First-principles data

Si(100)-(2×1), with one H on each dimer atom, carrying the product of RuO4 → RuO3* + O* (with further changes of bonds, opening one of the surface's Si-Si bonds, with one of its O inserted into a bond of the surface), H2 adsorbed, 1.18 nm² cell by HSE06-D3(BJ)//r²SCAN+rVV10 (remark: not checked against measurements; the precursor's own reaction is doubtful; the reference surface relaxed to a lower form) → molecular adsorption energy (negative if bound) -0.09 eV
amorphous Ta2O5 with 4.7 OH per nm² on which Mo(cht)(CO)3 has adsorbed as Mo(cht)(CO)2* with release of CO, reaction Mo(cht)(CO)2* + H2 → MoH(CO)2(cht·H)* (with further changes of bonds), 1.27 nm² cell, gas at 10 Pa by transition-state theory on rev-vdW-DF2//r²SCAN+rVV10 (remark: not checked against measurements; a higher saddle may lie on the way; one patch of a glass that a learned potential made; other bonds change too; the product can fall back, so it assumes a further step that takes 1 s; the slab has a lower form) → log10 of the net rate per site in s⁻¹, ignoring competing reactions (150 °C) -18.9, log10 of the net rate per site in s⁻¹, ignoring competing reactions (250 °C) -17.3, log10 of the net rate per site in s⁻¹, ignoring competing reactions (350 °C) -16.3, log10 of the net rate per site in s⁻¹, ignoring competing reactions (450 °C) -15.6
non-crystalline Al2O3 with 7.2 surface OH groups per square nanometer, reaction O-H* + MoO2Cl2 → O-MoO2Cl* + HCl at a full inhibitor layer of (dimethylamino)dimethyl(octyl)silane (bound by SiMe2(nOct)(NMe2) + H* → SiC10H23* + C2H7N; 2.7 per nm²), less one molecule per cell,, 1.11 nm² cell, gas at 10 Pa by transition-state theory on r²SCAN+rVV10 (remark: not checked against measurements; from a constrained structure, not a true saddle; one patch of a glass that a learned potential made; the slab has a lower form; the top may be a constrained point on the way into the layer; with estimated vibrations) → log10 of the rate constant of the reaction from the adsorbed state in s⁻¹ (400 °C) 10.7, log10 of the reaction probability per collision (400 °C) -3.0
bare TiN(100) surface, Mo(CO)6 adsorbed on a full inhibitor layer of hexanethiol (bound by HexSH → C6H13S* + ½ H2; 5.6 per nm²), 1.78 nm² cell by rev-vdW-DF2//r²SCAN+rVV10 (remark: not checked against measurements; its electronic state is in doubt) → molecular adsorption energy (negative if bound) -0.25 eV
amorphous SiO2 with 4.1 OH per nm², reaction O-H* + Ni(dmap)2 → O-Ni(dmap)* + Hdmap (Ni(dmap)2 = bis(1-dimethylamino-2-propoxo)nickel) at a full inhibitor layer of (dimethylamino)trimethylsilane (bound by SiMe3(NMe2) + H* → SiC3H9* + C2H7N; 2.8 per nm²), less one molecule per cell,, 1.45 nm² cell by optB88-vdW//r²SCAN+rVV10 (remark: not checked against measurements; one patch of a glass that a learned potential made; the slab has a lower form) → reaction energy (from the separated reactants to the separated products) 0.56 eV
OH-terminated hexagonal La2O3(0001) at a coverage of 10.0 OH nm⁻², reaction [C4H9S]* + Ru(EtCp)2 → EtCp* + [C4H9S]Ru(EtCp) (Ru(EtCp)2 = bis(ethylcyclopentadienyl)ruthenium) at a full inhibitor layer of butanethiol (bound by BuSH + OH* → C4H9S* + H2O; 5.8 per nm²), less one molecule per cell,, 1.20 nm² cell, gas at 10 Pa by transition-state theory on optB88-vdW//r²SCAN+rVV10 (remark: not checked against measurements; from a constrained structure, not a true saddle; other bonds change too; the final products' energy is unknown; the slab has a lower form; the surface has many forms, and lower ones may exist; with estimated vibrations) → log10 of the net rate per site in s⁻¹, ignoring competing reactions (150 °C) -65.8, log10 of the net rate per site in s⁻¹, ignoring competing reactions (250 °C) -53.5, log10 of the net rate per site in s⁻¹, ignoring competing reactions (350 °C) -45.2
monoclinic HfO2(001) after amination to coverages of 3.8 nm⁻² bridging NH2 and 3.8 nm⁻² bridging OH, HfCl4 adsorbed, 1.06 nm² cell by HSE06-D3(BJ)//r²SCAN+rVV10 (remark: not checked against measurements; the slab has a lower form) → molecular adsorption energy (negative if bound) -2.65 eV
Ge(100) (2×1) reconstructed surface with every dimer atom capped by one H, reaction MoCl5 → MoCl4* + Cl*, 1.28 nm² cell by HSE06-D3(BJ)//r²SCAN+rVV10 (remark: r2SCAN+rVV10 missed its lab check on barriers; a lower path may exist; an electron probably moves on adsorption; its electronic state is in doubt) → activation barrier (from the adsorbed state) 0.86 eV
Ru(0001) (clean surface), reaction Hf(NMe2)4 → C8H23HfN4* + H* (by C-H scission; Hf(NMe2)4 = tetrakis(dimethylamido)hafnium) at a full inhibitor layer of CF3C2H4SH (bound by CF3C2H4SH → C3H4SF3* + ½ H2; 5.7 per nm²), 1.57 nm² cell by rev-vdW-DF2//r²SCAN+rVV10 (remark: not checked against measurements; a surface atom is drawn up, over an unknown barrier; from a constrained structure, not a true saddle) → transition-state energy (relative to the separated reactants) 5.39 eV, activation barrier (from the adsorbed state) 5.84 eV, shift of the transition-state energy by the inhibitor (inhibited less uninhibited surface, each at its best site) 8.23 eV
bare CoSi2(111), ending in a Si-Co-Si trilayer, reaction MoCl5 → MoCl4* + Cl* at a full inhibitor layer of aniline (bound by aniline → C6H6N* + H*; 3.6 per nm²), 1.10 nm² cell, gas at 10 Pa by transition-state theory on rev-vdW-DF2//r²SCAN+rVV10 (remark: not checked against measurements; an unconfirmed saddle; with estimated vibrations) → log10 of the reverse rate constant in s⁻¹ (400 °C) 4.8
Rh(111) (clean surface), reaction [C4H9S]* + Hf(NMe2)4 → NMe2* + [C4H9S]Hf(NMe2)3 (Hf(NMe2)4 = tetrakis(dimethylamido)hafnium) at a full inhibitor layer of butanethiol (bound by BuSH → C4H9S* + ½ H2; 7.0 per nm²), 0.99 nm² cell, gas at 10 Pa by transition-state theory on rev-vdW-DF2//r²SCAN+rVV10 (remark: not checked against measurements; a surface atom is drawn up, over an unknown barrier; an inhibitor lifts off the surface, over an unknown barrier; from a constrained structure, not a true saddle; its electronic state is in doubt; r2SCAN+rVV10's magnetism here may be an artefact; the final products' energy is unknown; with estimated vibrations) → log10 of the net rate per site in s⁻¹, ignoring competing reactions (150 °C) -45.1, log10 of the net rate per site in s⁻¹, ignoring competing reactions (250 °C) -37.8, log10 of the net rate per site in s⁻¹, ignoring competing reactions (350 °C) -32.8
Cu(111) (clean surface), reaction C8H18O3P* + H2 → OctPO3H2 + H* at a full inhibitor layer of octylphosphonic acid (bound by OctPO3H2 → PC8H18O3* + ½ H2; 5.4 per nm²), 1.48 nm² cell, gas at 10 Pa by transition-state theory on optB88-vdW//r²SCAN+rVV10 (remark: r2SCAN+rVV10 missed its lab check on layers' densities and losses; a higher saddle may lie on the way; other bonds change too) → log10 of the net rate per site in s⁻¹, ignoring competing reactions (150 °C) -10.6, log10 of the net rate per site in s⁻¹, ignoring competing reactions (250 °C) -7.5, log10 of the net rate per site in s⁻¹, ignoring competing reactions (350 °C) -5.9, log10 of the net rate per site in s⁻¹, ignoring competing reactions (450 °C) -4.7
bare W(110), reaction [C5H4N]* + Ru(tmm)(CO)3 → [C5H4N]Ru(tmm)(CO)2* + CO (Ru(tmm)(CO)3 = tricarbonyl(trimethylenemethane)ruthenium) at a full inhibitor layer of pyridine (bound by pyridine → C5H4N* + ½ H2; 4.7 per nm²), less one molecule per cell,, 1.48 nm² cell, gas at 10 Pa by transition-state theory on rev-vdW-DF2//r²SCAN+rVV10 (remark: not checked against measurements; a structure isn't fully relaxed; an upper limit; from a constrained structure, not a true saddle; the final products' energy is unknown; the true top may be higher; with estimated vibrations) → log10 of the net rate per site in s⁻¹, ignoring competing reactions (150 °C) -9.3, log10 of the net rate per site in s⁻¹, ignoring competing reactions (250 °C) -8.2, log10 of the net rate per site in s⁻¹, ignoring competing reactions (350 °C) -7.4
Co(0001) (clean surface), reaction CoCp(CO)2 → Co(CO)2* + C5H5* (CoCp(CO)2 = dicarbonyl(cyclopentadienyl)cobalt), 0.84 nm² cell by optB88-vdW//r²SCAN+rVV10 (remark: r2SCAN+rVV10 missed its lab check on barriers; a higher saddle may lie on the way; a lower path may exist; a structure isn't fully relaxed; an unconfirmed saddle; other bonds change too) → activation barrier (from the adsorbed state) 0.37 eV, transition-state energy (relative to the separated reactants) -2.08 eV, largest barrier from a minimum on the path itself 0.03 eV
amorphous Si3N4 with 4.3×10¹⁴ cm⁻² NH2 and 4.3×10¹⁴ cm⁻² NH, reaction [C6H5O]* + Hf(NMe2)4 → NMe2* + [C6H5O]Hf(NMe2)3 (Hf(NMe2)4 = tetrakis(dimethylamido)hafnium) at a full inhibitor layer of phenol (bound by phenol → C6H5O* + H*; 1.7 per nm²), 1.16 nm² cell, gas at 10 Pa by transition-state theory on ωB97M-V//r²SCAN+rVV10 (remark: not checked against measurements; from a constrained structure, not a true saddle; its edge-sharing tetrahedra may be unusually reactive; one patch of a glass that a learned potential made; the slab has a lower form; with estimated vibrations) → log10 of the net rate per site in s⁻¹, ignoring competing reactions (150 °C) -12.0, log10 of the net rate per site in s⁻¹, ignoring competing reactions (250 °C) -10.6, log10 of the net rate per site in s⁻¹, ignoring competing reactions (350 °C) -9.7
Pt(111) (clean surface), reaction HfCp(NMe2)3 → C11H22HfN3* + H* (by C-H scission; HfCp(NMe2)3 = (cyclopentadienyl)tris(dimethylamido)hafnium), 1.07 nm² cell, gas at 10 Pa by transition-state theory on r²SCAN+rVV10 (remark: this method missed its lab check on sticking probabilities; its electronic state is in doubt; with estimated vibrations) → Arrhenius activation energy of the reaction from the adsorbed state (250 °C) 0.73 eV, log10 of the prefactor of the reaction from the adsorbed state in s⁻¹ (250 °C) 14.1, log10 of the rate constant of the reaction from the adsorbed state in s⁻¹ (250 °C) 7.1, log10 of the reverse rate constant in s⁻¹ (250 °C) 1.9, log10 of the reaction probability per collision (250 °C) 0.0